Simulation summary

With rev-vdW-DF2, we obtain for the (001) surface of HfCdF₆ in Fm-3m, No. 225 (d_slab = 12.6 Å) a theoretical band gap of 5.04 eV. With GGA-PBEsol, we obtain for Br substituting for Te (2-fold site) in a sheet of GeTe (1 in 16) a theoretical widest gap near the Fermi level of 0.275 eV and a theoretical gap between filled and empty levels of 0.000 eV. With rev-vdW-DF2, we obtain for Zr2Nb2CN in P4mm a density of states within about 0.4 eV of the Fermi level of 0.741 states/eV per atom. With r²SCAN, we obtain for Cu substituting for Co in TiIrCo4 in F-43m (1 in 16) (remark: doubtful) a substitution energy of 0.56 eV. Calculations on the (100) surface of SnCdK₂S₄ in C2, No. 5 (d_slab = 7.1 Å) with HSE yield a surface energy of 0.23 J/m2. Calculations on YF₃ in Pm-3m, No. 221 with GGA-PBEsol yield a lattice constant a of 4.331 Å, a density of 2.983 g/cm³, a mean distance to the nearest neighbour of 2.165 Å and a mean distance from Y to its 6 nearest neighbours of 2.165 Å. As measured, YF3 (Pnma) has a density of 5.07 g/cm³. With MS0, we obtain for Cu₂PrP₂ in P4/nmm, No. 129 a net moment of 0.44 μB/atom. With PET-MAD-S 1.6 (machine-learned potential), we obtain for a neutral Pd-on-Bi antisite defect in BiPd₆Zr in P4/mmm, No. 123 (32-atom simulation cell, with respect to the elemental phases) a defect formation energy of 0.44 eV.